First-principles data

With GGA-PBEsol, we obtain for In₃Ga₂AlP₆ in Pm (shear strain of +2.25% between the [010] and [100] directions) a hole mass (harmonic mean over directions) of 0.211 m_e, an energy relative to the unstrained cell of 1.864 meV/atom and a shear stress of 1.173 GPa.
Calculations on SrSbVO₅ in P1̄ (-3% biaxial strain in (100), no Poisson relaxation) with GGA-PBEsol yield a hole mass (harmonic mean over directions) of 1.643 m_e, an energy relative to the unstrained cell of 9.526 meV/atom and a mean in-plane stress, positive in tension of -3.312 GPa.
With MS-B86bl, we obtain for K₂SrPbI₆ in Fm3̄m (at the lattice parameters of K₂CaPbI₆) a hole mass (harmonic mean over directions) of 0.780 m_e.
Calculations on Cs₂NiBrCl₅ in I4mm (ε_biax = +2.4% in the (001) plane) with r²SCAN (remark: doubtful) yield a hole mass (harmonic mean over directions) of 1.730 m_e.
With r²SCAN, we obtain for wurtzite MgTe in P6₃mc (uniaxial [112̄0] strain of -4.5%, laterally clamped) a hole mass (harmonic mean over directions) of 0.545 m_e, an energy relative to the unstrained cell of 12.67 meV/atom and a uniaxial stress, positive in tension of -2.762 GPa.
With r²SCAN+D3(BJ)-ATM, we obtain for C₄H₈N₂O₂Se in P1̄ (ε_biax = -1% in the (010) plane) (remark: doubtful: the cell may not be fully relaxed) a hole mass (harmonic mean over directions) of 3.491 m_e.
With WC, we obtain for TiSn₃S₇Se in R3m (+2% strain applied along the [0001] axis) a hole mass (harmonic mean over directions) of 1.165 m_e.
With TASK, we obtain for SnZn2SeTe2 in P3m1 a hole mass (harmonic mean over directions) of 0.368 m_e.